Simulation summary

amorphous In-Ga-Zn oxide (In:Ga:Zn = 4:2:3), Ga atom (bonded to 5 O; 2.48 Å from the defect) at interstitial H (charge +1; as a hydroxyl; nearest metals Zn at 2.3 Å, In at 2.4 Å, Ga at 2.5 Å, Zn at 2.7 Å and In at 3.0 Å); r²SCAN (remark: such values missed their lab check; a learned potential made the glass; includes a lasting rearrangement of the glass); ⁷¹Ga QCC (C_Q) 14.0 MHz; asymmetry parameter η of the electric field gradient tensor 0.89
amorphous 2:3:1 indium-gallium-zinc oxide, Ga atom (bonded to 4 O at 1.83 to 1.85 Å), defect-free, melt-quenched sample 2; r2SCAN with semicore states (remark: such values missed their lab check; a learned potential made the glass); ⁷¹Ga QCC (C_Q) -8.1 MHz
reduced-density amorphous InGaZnO₄ (ρ = 5.24 g cm⁻³), Ga atom (bonded to 5 O at 1.83 to 2.04 Å), defect-free, melt-quenched sample 3; LAK on r2SCAN geometries (remark: such values missed their lab check; a learned potential made the glass); ⁷¹Ga QCC (C_Q) -25.4 MHz
amorphous Ga2O3, Ga atom (bonded to 5 O; 3.50 Å from the defect) at an O vacancy holding two H (charge +2; as one H on metal and a hydroxyl; the missing O was bonded to 3 Ga; nearest metals Ga at 1.8 Å, Ga at 1.9 Å, Ga at 2.2 Å, Ga at 2.8 Å and Ga at 2.9 Å); HSE06 on r2SCAN geometries (remark: such values missed their lab check; a learned potential made the glass); ⁷¹Ga QCC (C_Q) 16.9 MHz
amorphous 4:1:1 indium-gallium-zinc oxide, Ga atom (bonded to 4 O; to 5 O without the defect; 3.68 Å from the defect) at an O vacancy holding one H (charge -1; as H on metal; the missing O was bonded to 3 In and 1 Ga; nearest metals In at 2.2 Å, In at 2.2 Å, Ga at 2.6 Å, In at 2.9 Å and In at 3.0 Å); r²SCAN (remark: such values missed their lab check; a learned potential made the glass; metals trap two of the electrons, and in HSE06 such forms are almost never as stable as charge +1; includes a lasting rearrangement of the glass); ⁷¹Ga QCC (C_Q) -14.3 MHz; asymmetry parameter η of the electric field gradient tensor 0.48
amorphous 1:3:2 indium-gallium-zinc oxide, Ga atom (bonded to 4 O; to 5 O without the defect; 2.24 Å from the defect) at an O vacancy holding one H (charge +1; as H on metal; the missing O was bonded to 3 Ga and 1 Zn; nearest metals Ga at 1.8 Å, Ga at 2.2 Å, Ga at 2.3 Å, Zn at 2.3 Å and Ga at 2.9 Å); LAK on r2SCAN geometries (remark: such values missed their lab check; a learned potential made the glass); ⁷¹Ga QCC (C_Q) -19.3 MHz
amorphous In-Ga-Zn oxide (In:Ga:Zn = 1:1:4), Ga atom (bonded to 4 O; 2.41 Å from the defect) at interstitial H (charge +1; as a hydroxyl; nearest metals Zn at 2.3 Å, Ga at 2.4 Å, Ga at 2.7 Å, Zn at 2.8 Å and Zn at 3.2 Å); LAK on r2SCAN geometries (remark: such values missed their lab check; a learned potential made the glass; includes a lasting rearrangement of the glass); ⁷¹Ga QCC (C_Q) 10.5 MHz
amorphous gallium-zinc oxide (2:1 Ga:Zn), Ga atom (bonded to 4 O at 1.82 to 1.89 Å), defect-free, melt-quenched sample 2; LAK on r2SCAN geometries (remark: such values missed their lab check; a learned potential made the glass); ⁷¹Ga QCC (C_Q) 18.9 MHz
amorphous Ga-Zn oxide (Ga:Zn = 1:1), Ga atom (bonded to 4 O at 1.83 to 1.87 Å) (the higher in coupling of 2 such), defect-free, quenched sample 2; HSE06 on r2SCAN geometries (remark: such values missed their lab check; a learned potential made the glass; the sign means little, as η is near 1); ⁷¹Ga QCC (C_Q) -6.8 MHz
amorphous In-Ga oxide (In:Ga = 1:2), Ga atom (bonded to 4 O; to 5 O without the defect; 2.16 Å from the defect) at an O vacancy holding one H (charge +1; as H on metal; the missing O was bonded to 4 Ga; nearest metals Ga at 1.8 Å, Ga at 2.0 Å, Ga at 2.2 Å, Ga at 2.2 Å and Ga at 3.3 Å); r²SCAN (remark: such values missed their lab check; a learned potential made the glass); ⁷¹Ga QCC (C_Q) 18.2 MHz; asymmetry parameter η of the electric field gradient tensor 0.32
amorphous indium-gallium oxide (1:1 In:Ga), Ga atom (bonded to 4 O at 1.82 to 1.88 Å), defect-free, melt-quenched sample 1; r2SCAN with semicore states (remark: such values missed their lab check; a learned potential made the glass); ⁷¹Ga QCC (C_Q) 12.6 MHz
amorphous 10:1:1 indium-gallium-zinc oxide, Ga atom (bonded to 5 O at 1.83 to 2.11 Å), defect-free, melt-quenched sample 2; HSE06 on r2SCAN geometries (remark: such values missed their lab check; a learned potential made the glass); ⁷¹Ga QCC (C_Q) 17.1 MHz
amorphous 3:1:1 indium-gallium-zinc oxide, Ga atom (bonded to 4 O at 1.82 to 1.90 Å), defect-free, melt-quenched sample 3; LAK on r2SCAN geometries (remark: such values missed their lab check; a learned potential made the glass); ⁷¹Ga QCC (C_Q) 29.9 MHz
amorphous In-Ga oxide (In:Ga = 1:5), Ga atom (bonded to 4 O at 1.81 to 1.87 Å), defect-free, quenched sample 2; r2SCAN with semicore states (remark: such values missed their lab check; a learned potential made the glass); ⁷¹Ga QCC (C_Q) 23.8 MHz
amorphous indium-gallium oxide (2:1 In:Ga), Ga atom (bonded to 4 O; 3.60 Å from the defect) at an O vacancy holding two H (charge +2; as one H on metal and a hydroxyl; the missing O was bonded to 3 In and 1 Ga; nearest metals In at 2.1 Å, Ga at 2.1 Å, In at 2.4 Å, In at 2.6 Å and In at 3.3 Å); r²SCAN (remark: such values missed their lab check; a learned potential made the glass); ⁷¹Ga QCC (C_Q) 19.6 MHz; asymmetry parameter η of the electric field gradient tensor 0.23